Calculated properties

cubic yttrium oxide in Ia-3, N<sub>O</sub>-N<sub>O</sub> associate, charge +3, spin 1/2, about C1 symmetry, nucleus: N with 1 N at 1.18 Å and 3 Y at 2.42 to 2.95 Å, part of the defect and with the most spin by r2SCAN on HSE06 geometries => quadrupolar coupling constant C<sub>Q</sub> for nitrogen-14 5.14 MHz, ∫(ρ↑ − ρ↓) dV over the atom's Voronoi cell 0.427 electrons
bare C54-TiSi2(001), surface Ti atom (bonded to 7 Si, and to O of the adsorbate; level with the adsorbate-free surface's top heavy atom; one of 2 alike) beside intact adsorbed Mo(CO)6, coverage 0.64 per nm² by r2SCAN ΔSCF on r2SCAN+rVV10 geometries (remark: its lab check passed, but had no case like this; the thin slab distorts; the surface is metastable, as it has a lower form; its calibration, in a metal, may not carry over; at best metastable, as a reacted form is lower) => Ti 2p3/2 binding energy (referenced to the Fermi level, calibrated to one measured line) 454.02 eV
ordered Hf<sub>0.5</sub>Zr<sub>0.5</sub>O<sub>2</sub> in Pc, C<sub>O</sub>-Sc<sub>Hf</sub> associate, polar orthorhombic phase, Hf and Zr in alternate (001) planes, charge 0, spin 1/2, on the O site with 2 Hf and 1 Zr at a mean 2.11 Å, about C1 symmetry, nucleus: O with 1 C at 1.39 Å, 1 Sc at 2.05 Å and 1 Zr at 2.12 Å, 1.39 Å from the atom with the most spin by DFT-HSE06 (remark: this charge is never the stable one) => atomic p spin population ρ<sub>p</sub> (PAW sphere) 0.116 electrons
amorphous indium-zinc oxide (1:2 In:Zn), In atom (with a share of the trapped electrons; neighbours O at 2.06, 2.07, 2.23 and 2.27 Å; nearest metal In at 2.66 Å; 2.91 Å from the defect) at interstitial H (charge -1; as a hydroxyl; nearest metals Zn at 2.4 Å, Zn at 2.5 Å, In at 2.9 Å, Zn at 3.0 Å and In at 3.1 Å) by LAK ΔSCF on r2SCAN geometries (remark: not checked against measurements; a learned potential made the glass; it may ionize in a larger cell; metals trap two of the electrons, and in HSE06 such forms are almost never as stable as charge +1; includes a lasting rearrangement of the glass; without the cell's charged background, about 0.2 eV higher per unit of positive charge) => In 3d core-level shift (CLS) from the mean In binding energy in the pristine film -0.47 eV